Simulation summary

monoclinic PbCd3S4 (space group Pm), under biaxial strain of +1.5% in the (001) plane by LDA -> calculated smallest direct gap 1.375 eV
tetragonal LiBSe2 (space group I-42d), -1% uniaxial deformation along [001] by MS0 -> calculated smallest direct gap 2.636 eV
HfSn4S7Se3 (space group P3m1) by evGW0@PBEsol -> calculated smallest direct gap 2.044 eV
Ag3ClI2 (space group Imm2) by r²SCAN -> calculated smallest direct gap 1.652 eV
trigonal SrHfTeO6 (space group P312), with the lattice vectors of SrPtTeO6 by HSE06 -> calculated smallest direct gap 5.243 eV
tetragonal Mg2Ge5ZnO8 (space group P4mm) by rev-vdW-DF2 (remark: doubtful: the gap is so narrow that the bands may be crossed or inverted) -> calculated smallest direct gap 1.153 eV
tetragonal CsRbLi2Te2 (space group P4mm) by vdW-DF -> calculated smallest direct gap 2.196 eV
tetragonal CsMnSb (space group P4/nmm) by vdW-DF-C09 -> calculated smallest direct gap 0.711 eV